Simulation summary

With ωB97M(2) with measured sublimation enthalpies, we obtain for the reaction Cu(hfac)(cod)(g) + 1/2 SiH(CH3)3(g) → Cu(s) + 1/2 Si(CH3)3(OC(CF3)(CHC(CF3)(O)))(g) + 1/2 Hhfac(g) + cod(g) (Hhfac: hexafluoroacetylacetone (enol), cod: 1,5-cyclooctadiene, hfac: hexafluoroacetylacetonate) (remark: the same calculation in ωB97M-V missed its lab check) a reaction enthalpy at 298 K of 0.11 eV.
With ωB97M-V with measured sublimation enthalpies and rev-vdW-DF2's formation energy of the solid, we obtain for the reaction TiI4(gas) + 6 SiH4(gas) ⟶ TiSi2(solid) + 4 SiH3I(gas) + 6 H2(gas) (remark: this method missed its lab check) a reaction enthalpy at 298 K of -1.48 eV.
With ωB97M-V with measured sublimation enthalpies, we obtain for the net reaction Mo(CO)6(gas) + 3 H2O(gas) → Mo(solid) + 3 CO2(gas) + 3 CO(gas) + 3 H2(gas) (remark: this method missed its lab check) a reaction enthalpy at 298 K of 0.93 eV.
With ωB97M(2) with measured sublimation enthalpies, we obtain for the reaction W((CH3)3CN)2(N(CH3)2)2(g) + 3 H2(g) → W(s) + 4 HCN(g) + 8 CH4(g) (remark: the same calculation in ωB97M-V missed its lab check) a reaction enthalpy at 298 K of 1.60 eV.
With ωB97M-V with measured sublimation enthalpies, we obtain for the reaction IrCp(CO)2(g) + 29/2 O3(g) → Ir(s) + 7 CO2(g) + 29/2 O2(g) + 5/2 H2O(g) (remark: this method missed its lab check) a reaction enthalpy at 298 K of -59.95 eV.
Calculations on the reaction ScCp2Cl(g) + SiCl4(g) + 5/2 H2(g) → ScSi(s) + 5 C2H2(g) + 5 HCl(g) with ωB97M-V with measured sublimation enthalpies and rev-vdW-DF2's formation energy of the solid (remark: this method missed its lab check) yield a reaction enthalpy at 298 K of 15.19 eV.
Calculations on the reaction Ni(EtCp)2(g) + 5 CH3CH(CH3)OH(g) → Ni(s) + 5 CH3C(CH3)O(g) + 7 C2H4(g) with ωB97M-V with measured sublimation enthalpies (remark: this method missed its lab check) yield a reaction enthalpy at 298 K of 4.48 eV.
Calculations on the reaction Ru(CH2CHCHCH2)(PhEt)(g) + 4 HCHO(g) → Ru(s) + 6 C2H2(g) + 4 CO(g) + 6 H2(g) (PhEt: ethylbenzene) with ωB97M-V with measured sublimation enthalpies (remark: this method missed its lab check) yield a reaction enthalpy at 298 K of 12.32 eV.